Simulation summary

Crystal & Symmetry & Method & Remark & Formation energy [eV per atom] \\
\hline
MoZnInF$_{6}$ & P312, No. 149 & mBEEF & - & -2.35 \\
Ni$_{2}$AuAg & Fm$\bar{3}$m, No. 225 & LAK & - & 0.27 \\
ScZn$_{2}$ & P6/mmm, No. 191 & HSE & doubtful: it includes the strain energy of another functional's geometry & -0.37 \\
NbVAu8 & Cmmm & GGA-PBEsol & - & -0.06 \\
NaAsSe$_{3}$ & C2/m, No. 12 & GGA-PBEsol & - & -0.33 \\
Si$_{2}$Te$_{3}$S & Cm, No. 8 & r2SCAN+D4 & - & -0.22 \\
LuYO$_{4}$ & Cm, No. 8 & HSE & doubtful: it includes the strain energy of another functional's geometry & -3.06 \\
Ti2NbGeSi5 & C2 & HSE & - & -0.56 \\
In$_{2}$GaN$_{3}$ & P3m1, No. 156 & MACE-MPA-0 (machine-learned potential) & - & -0.08 \\
CdHgZnTe$_{3}$ & Pmm2, No. 25 & PET-OMat-S (machine-learned potential) & - & -0.36 \\
PbCdSn$_{2}$S$_{4}$ & P2/m, No. 10 & r²SCAN & - & -0.53 \\
Mg$_{3}$Pt$_{2}$PdGa$_{3}$ & P$\bar{6}$2m, No. 189 & r²SCAN & - & -0.69 \\
In$_{3}$Al$_{2}$P$_{3}$As$_{2}$ & R3m, No. 160 & PET-OMat-S+D3(BJ) (machine-learned potential) & - & -0.27 \\
Al2CoRh3Ni2 & Fmmm & GGA-PBEsol & - & -0.42 \\
CaSnSe2 & R-3m & r²SCAN & - & -1.32 \\
Ag$_{2}$CuSn & Pmmm, No. 47 & r²SCAN & - & 0.11 \\
Sc$_{2}$AsSe & Pmmn, No. 59 & GGA-PBEsol & - & -1.59 \\
NbMoSi$_{4}$ & C2/m, No. 12 & GGA-PBEsol & - & -0.58 \\
TiSn$_{5}$In$_{2}$O$_{2}$ & I4/mmm, No. 139 & DFT-LDA & doubtful: it includes the strain energy of another functional's geometry & -0.41 \\
Pt$_2$RhSc & P4/mmm, tetragonal & PET-OMat-S (machine-learned potential) & - & -0.92 \\
HfW$_{2}$MoSi$_{4}$ & Pm, No. 6 & HSE & doubtful: it includes the strain energy of another functional's geometry & -0.27 \\
TaWTi$_{2}$C$_{4}$ & Pmm2, No. 25 & PET-OMat-S (machine-learned potential) & - & -0.18 \\
HfRhPtAu & Pmmm, No. 47 & r²SCAN & - & -0.87 \\
CaGe2Br6 & R-3m & rVV10 & - & -1.37 \\
LaRuRh & Imma, No. 74 & r²SCAN & - & -0.45 \\
Ti$_{4}$Ga$_{3}$Hg & I4/mmm, No. 139 & GGA-PBEsol & - & -0.42 \\
Al2Ge4O11 & P-1 & r2SCAN+D3(BJ) & - & -2.20 \\
ScPtCo$_{4}$ & F$\bar{4}$3m, No. 216 & r²SCAN & - & -0.34 \\
Mg$_{2}$Zn$_{3}$O$_{5}$ & Cm, No. 8 & r²SCAN & - & -2.11 \\
Ba$_{2}$PtH$_{4}$ & I4/mmm, No. 139 & RPA@r2SCAN & - & -0.65 \\
Li4SO3H4 & Pm & MACE-MPA-0 (machine-learned potential) & - & -1.43 \\
Ge2N2S & I4/mmm & GGA-PBEsol & - & 0.23 \\